DFT results

We ran r²SCAN+rVV10 on Rb2SiOS2 (C2/m) and found that its electron effective mass is 0.40 mₑ.

When Li6HO(PO4) (F-43m) is calculated with r2SCAN, the electron effective mass is 1.20 mₑ.

When SrPt(BO3)2 (R-3) is calculated with r2SCAN, the electron effective mass is 2.60 mₑ.

We ran r²SCAN+rVV10 on K2TiSb2S6 (C2/m) and found that its electron effective mass is 3.30 mₑ.

We ran r2SCAN on SrB2O4 (Pbcn) and found that its electron effective mass is 0.53 mₑ.

We ran r²SCAN+rVV10 on Ga4CdSb4S (R3m) and found that its electron effective mass is 0.07 mₑ.

We ran r²SCAN+rVV10 on MgY2Te4 (C2/m) and found that its electron effective mass is 0.55 mₑ.

When Ba3NiRu2O9 (P-3m1) is calculated with r²SCAN+U, the electron effective mass is 4.40 mₑ.

When InMg2AgSe4 (Cm) is calculated with r²SCAN+rVV10, the electron effective mass is 0.16 mₑ.

When C12H20N2O5 (P-1) is calculated with r²SCAN+rVV10, the electron effective mass is 4.60 mₑ.

When V2CrCl6 (P-1) is calculated with r²SCAN+U+rVV10, the electron effective mass is 16.00 mₑ.

When RuMo2Te4 (P1) is calculated with r²SCAN+rVV10, the electron effective mass is 1.80 mₑ.

We ran r²SCAN+rVV10 on InSnBF6 (C2) and found that its electron effective mass is 1.10 mₑ.

When Cs2WO8 (P2_1/c) is calculated with r2SCAN, the electron effective mass is 20.00 mₑ.

When C3H5NO (P21/c) is calculated with r²SCAN+rVV10, the electron effective mass is 4.50 mₑ.

We ran r²SCAN+rVV10 on C22H26N4O4 (P-1) and found that its electron effective mass is 9.30 mₑ.